Calculated properties

Q: What does PBEsol ΔSCF on r²SCAN+rVV10 geometries give for a surface Hf atom (bonded to 6 O, and to N of the adsorbate; 1.5 Å below the adsorbate-free surface's top heavy atom) beside the adsorbed product of the step O-H* + SiH2(NEt2)2 → O-SiH2(NEt2)* + HNEt2 on hydroxylated monoclinic HfO2(-111) surface (2.3 terminal OH/nm², 2.3 bridging OH/nm²) (θ = 0.76 nm⁻²) (remark: its lab check passed, but had no case like this; the product may have lower forms; less sure for a transition metal in a compound)?
A: The core-level Hf 4f7/2 binding-energy shift (relative to the substrate's own line) is 0.18 eV.